optB88-vdW//rev-vdW-DF2 predicts that the surface reaction HfCl4* + SiCl3* → HfCl3* + SiCl4* on the Si-terminated HfSi(210) surface (axes b < c < a) (remark: this method puts whole depositions too far uphill) has a surface reaction energy ΔE, each adsorbate in its own cell of 2.30 eV.
PBEsol on r2SCAN+rVV10 geometries gives the Au(111)/Al0.67Sc0.33N(0001)/Pt(111) capacitor, listed top to bottom, with wurtzite Al0.67Sc0.33N, short-circuited (8 cation planes thick, ordered alloy with zigzag chains of the rarer cation, fcc Pt and fcc Au strained to fit the film, abrupt single-domain model) (remark: not checked against measurements; such voltages were far off in lab checks, mostly with the wrong sign) a built-in voltage V_bi (top minus bottom electron barrier, D = 0) of -0.05 V.